{"formula": "Al substituting for Sc at the Σ11 (113)[1-10] symmetric tilt grain boundary in L12 Al3Sc", "case": "0.9 solute atoms per nm²", "xc": "r2SCAN meta-GGA", "remark": "not checked against measurements", "segregation energy from the same sort of site in bulk Al3Sc (negative if bound) (most stable site) [eV]": -1.01}